DFT results

Task: estimate the harmonic transition-state theory on r²SCAN+rVV10//rev-vdW-DF2 result for the elementary step RuOF4* + H* ⟶ RuOF3* + HF* on H-precovered Ru(0001) at 11.8 H per nm² (lateral cell area: 1.02 nm²) (remark: the same calculation in rev-vdW-DF2 missed its lab check on clean surfaces' barriers; the barrier may be too low, as DFT didn't follow the whole path; DFT didn't follow the whole path; may be too fast, as any rise to the separated fragments isn't counted).
Answer: log10 of the forward rate constant in site⁻¹ s⁻¹ at 200 °C and unit coverages 3.0, log10 of the forward rate constant in site⁻¹ s⁻¹ at 300 °C and unit coverages 4.9 and log10 of the forward rate constant in site⁻¹ s⁻¹ at 400 °C and unit coverages 6.3

Task: estimate the harmonic transition-state theory on optB88-vdW//rev-vdW-DF2 result for the reaction Al(CH3CH(CH2)CH3)2(Cp)* → Al(CH3CH(CH2)CH3)(Cp)* + CH3CH(CH2)CH3* on Al-terminated RuAl(100) (remark: the same calculation in rev-vdW-DF2 missed its lab check on barriers; an adsorbate's ring lies on the surface, and has nearly left its metal).
Answer: lg(k_fwd/s⁻¹) at 200 °C 5.2, lg(k_fwd/s⁻¹) at 300 °C 6.5 and lg(k_fwd/s⁻¹) at 400 °C 7.5

Q: What does harmonic transition-state theory on optB88-vdW//rev-vdW-DF2 give for cyclo[CCH2CH2CHCHCH2CHCH]* + O* → cyclo[CCH2CH2CHCCH2CHCH]* + OH* on Rh(100) (remark: the same calculation in rev-vdW-DF2 missed its lab check on barriers)?
A: The log10 of the forward rate constant in site⁻¹ s⁻¹ at 200 °C and unit coverages is 0.9, the log10 of the forward rate constant in site⁻¹ s⁻¹ at 300 °C and unit coverages is 3.0, the log10 of the forward rate constant in site⁻¹ s⁻¹ at 400 °C and unit coverages is 4.5 and the base-10 logarithm of the per-site reverse rate constant in s⁻¹ at 300 °C and unit coverages is 1.0.

Q: What does harmonic transition-state theory on RPBE//rev-vdW-DF2 give for dissociation of adsorbed SiH2I2 into SiHI2* and H* on Si-terminated CoSi2(111) bearing 1.3 ⁱPr-amd per nm² (1.49 nm² cell, iPr-amd: N,N'-diisopropylacetamidinate) (remark: the barrier may be too low, as DFT didn't follow the whole path; the reactant is unbound in this method, so this means little)?
A: The lg(k_fwd/s⁻¹) at 200 °C is -1.7, the lg(k_fwd/s⁻¹) at 300 °C is 0.9 and the lg(k_fwd/s⁻¹) at 400 °C is 2.7.

Q: What does harmonic transition-state theory on rev-vdW-DF2 give for the reaction Ir(MeCp)(cod)* + O* → Ir(MeCp)* + cyclo[CH(O)CH2CH2CHCHCH2CH2CH]* on Ir(111) precovered with 5.0 O per nm² (1.61 nm² cell, cod: 1,5-cyclooctadiene) (remark: this method missed its lab check on clean surfaces' barriers; DFT didn't follow the whole path; may be too fast, as any rise to the separated fragments isn't counted)?
A: The log10 of the forward rate constant in site⁻¹ s⁻¹ at 200 °C and unit coverages is -9.7, the log10 of the forward rate constant in site⁻¹ s⁻¹ at 300 °C and unit coverages is -5.4 and the log10 of the forward rate constant in site⁻¹ s⁻¹ at 400 °C and unit coverages is -2.4.

Task: estimate the harmonic transition-state theory on rev-vdW-DF2 result for the reaction Al(CH3CH(CH2)CH3)2(acac)* → Al(CH3CH(CH2)CH3)2* + acac* on Al-terminated NiAl(100) (acac: acetylacetonate) (remark: this method missed its lab check on barriers; only an estimate, as no saddle converged).
Answer: lg(k_fwd/s⁻¹) at 200 °C 3.0, lg(k_fwd/s⁻¹) at 300 °C 5.0, lg(k_fwd/s⁻¹) at 400 °C 6.4, base-10 logarithm of the per-site reverse rate constant in s⁻¹ at 300 °C and unit coverages 5.6 and log10 of the reaction probability per gas-surface collision at 300 °C 0.0

Q: What does harmonic transition-state theory on optB88-vdW//rev-vdW-DF2 give for the reaction IrCl3* + H* → IrCl2* + HCl* on Si-terminated IrSi(011) (axes b < a < c) precovered with 12.7 H per nm² (lateral cell area: 1.57 nm²) (remark: the same calculation in rev-vdW-DF2 missed its lab check on clean surfaces' barriers; it may split as it lands; the layer rearranges into a higher form than its reference, and a lower one may exist; a lower path may have been missed; may be too fast, as any rise to the separated fragments isn't counted)?
A: The log10 of the forward rate constant in site⁻¹ s⁻¹ at 200 °C and unit coverages is 2.8, the log10 of the forward rate constant in site⁻¹ s⁻¹ at 300 °C and unit coverages is 4.7 and the log10 of the forward rate constant in site⁻¹ s⁻¹ at 400 °C and unit coverages is 6.1.

Q: What does harmonic transition-state theory on r²SCAN+rVV10//rev-vdW-DF2 give for the reaction Hf(MeCp)(CH3)* → Hf(MeCp)* + CH3* on Hf/N-terminated HfN(100) (remark: the same calculation in rev-vdW-DF2 missed its lab check on barriers)?
A: The lg(k_fwd/s⁻¹) at 200 °C is -0.1, the lg(k_fwd/s⁻¹) at 300 °C is 2.1, the lg(k_fwd/s⁻¹) at 400 °C is 3.7 and the base-10 logarithm of the per-site reverse rate constant in s⁻¹ at 300 °C and unit coverages is 7.2.

Task: estimate the harmonic transition-state theory on optB88-vdW//rev-vdW-DF2 result for the reaction WF6* → WF5* + F* on Si-terminated tetragonal WSi2(112) precovered with 4.8 I per nm² (1.24 nm² cell) (remark: the same calculation in rev-vdW-DF2 missed its lab check on clean surfaces' barriers; the surface itself rearranges; the layer rearranges into a higher form than its reference, and a lower one may exist; the barrier may be far too high, as the top wasn't joined to the reactant; no saddle, as the path falls straight to the products; may be too fast, as any rise to the separated fragments isn't counted).
Answer: lg(k_fwd/s⁻¹) at 200 °C 4.1, lg(k_fwd/s⁻¹) at 300 °C 5.4, lg(k_fwd/s⁻¹) at 400 °C 6.4 and base-10 logarithm of the reaction probability per incident gas molecule at 300 °C, if not blocked by the layer -7.4

Q: What does harmonic transition-state theory on RPBE//rev-vdW-DF2 give for Si2H6* → SiH3SiH2* + H* on the Ni-terminated (100) surface of δ-Ni2Si (b < a < c setting) with 2.9 CH2CHCH2/nm² preadsorbed (lateral cell area: 1.05 nm²) (remark: the layer rearranges into a higher form than its reference, and a lower one may exist; it may split as it lands)?
A: The lg(k_fwd/s⁻¹) at 200 °C is 13.0, the lg(k_fwd/s⁻¹) at 300 °C is 13.1 and the lg(k_fwd/s⁻¹) at 400 °C is 13.1.

Q: What does harmonic transition-state theory on r²SCAN+rVV10//rev-vdW-DF2 give for the reaction Cu(P(CH3)3)(Cp)* → Cu(P(CH3)3)* + (Cp)* on Al-terminated θ-CuAl2(001) precovered with 21.9 Cu per nm² (lateral cell area: 1.83 nm²) (remark: the same calculation in rev-vdW-DF2 missed its lab check on clean surfaces' barriers; an adsorbate's ring lies on the surface, and has nearly left its metal; it may split as it lands; the layer has a lower arrangement that the search missed; the saddle has no imaginary mode on a rigid slab; the layer is metastable; may be too fast, as any rise to the separated fragments isn't counted)?
A: The lg(k_fwd/s⁻¹) at 200 °C is 12.3, the lg(k_fwd/s⁻¹) at 300 °C is 12.4 and the lg(k_fwd/s⁻¹) at 400 °C is 12.4.

Task: estimate the harmonic transition-state theory on optB88-vdW//rev-vdW-DF2 result for the reaction Ta(NH3)Cp(CO)* → Ta(NH3)(Cp)* + CO* on N-terminated ε-TaN(10-11) (remark: the same calculation in rev-vdW-DF2 missed its lab check on barriers).
Answer: lg(k_fwd/s⁻¹) at 200 °C 4.8, lg(k_fwd/s⁻¹) at 300 °C 6.2, lg(k_fwd/s⁻¹) at 400 °C 7.1 and base-10 logarithm of the per-site reverse rate constant in s⁻¹ at 300 °C and unit coverages 13.0

Task: estimate the harmonic transition-state theory on RPBE//rev-vdW-DF2 result for the reaction HCN* → CH* + N* on Al/Cu-terminated η2-CuAl(001) (axes b < c < a) (remark: the barrier may be too low, as DFT didn't follow the whole path).
Answer: lg(k_fwd/s⁻¹) at 200 °C -8.5, lg(k_fwd/s⁻¹) at 300 °C -4.8, lg(k_fwd/s⁻¹) at 400 °C -2.2, base-10 logarithm of the per-site reverse rate constant in s⁻¹ at 300 °C and unit coverages -3.3 and log10 of the reaction probability per gas-surface collision at 300 °C -13.8

Q: What does harmonic transition-state theory on optB88-vdW//rev-vdW-DF2 give for the reaction MoOCl4* → MoCl4* + O* on Mo(321) precovered with 5.4 Al per nm² (1.11 nm² cell) (remark: the same calculation in rev-vdW-DF2 missed its lab check on clean surfaces' barriers; an adsorbed state may be short-lived; it may split as it lands; may be too fast, as any rise to the separated fragments isn't counted)?
A: The lg(k_fwd/s⁻¹) at 200 °C is 9.0, the lg(k_fwd/s⁻¹) at 300 °C is 9.6 and the lg(k_fwd/s⁻¹) at 400 °C is 10.0.

Q: What does harmonic transition-state theory on RPBE//rev-vdW-DF2 give for the reaction Si(CH3)3(OCH(CH2N(CH3)2)(CH3))* → dmap* + Si(CH3)3* on Cu(111) (dmap: 1-dimethylamino-2-propoxide) (remark: the reactant is unbound in this method, so this means little)?
A: The lg(k_fwd/s⁻¹) at 200 °C is -14.8, the lg(k_fwd/s⁻¹) at 300 °C is -10.3 and the lg(k_fwd/s⁻¹) at 400 °C is -7.1.

Q: What does harmonic transition-state theory on optB88-vdW//rev-vdW-DF2 give for the dissociation of adsorbed CH3CH2CH2CH3 into adsorbed CH3CH2CH2CH2 and H on Si/Ti-terminated C54 TiSi2(131) (a < b < c setting) (remark: the same calculation in rev-vdW-DF2 missed its lab check on barriers; the barrier may be too low, as DFT didn't follow the whole path)?
A: The lg(k_fwd/s⁻¹) at 200 °C is 5.2, the lg(k_fwd/s⁻¹) at 300 °C is 6.5, the lg(k_fwd/s⁻¹) at 400 °C is 7.4, the base-10 logarithm of the per-site reverse rate constant in s⁻¹ at 300 °C and unit coverages is 8.2 and the log10 of the reaction probability per gas-surface collision at 300 °C is -3.5.